Simulation summary

Within PBEsol, K2NaOBr in P4/mmm is found to have a C33 of 63.14 GPa, a C44 of 14.75 GPa, an isotropic Poisson ratio (VRH) of 0.232, a longitudinal sound velocity v_l (polycrystalline) of 4.207 km/s, a transverse sound velocity v_t of the polycrystalline aggregate of 2.485 km/s and a θ_D from elastic constants of 281.2 K. Within optPBE-vdW, Al2ZnCu2Se5 in Cm is found to have a CBM effective mass of 0.10 m_0. KRbF2 in R-3m was studied in PBEsol, where its average volume per atom equals 20.2 Å3/atom. Within PBEsol, LaNiCu2 in R3m is found to have an average volume per atom of 17.4 Å3/atom.